1. RbVO2(SeO4)·3H2O (space group P2_1), (1 0 -1) surface plane, a half-occupied layer of Rb2O2 termination above H, from the bulk band edges: r²SCAN ionisation energy 7.09 eV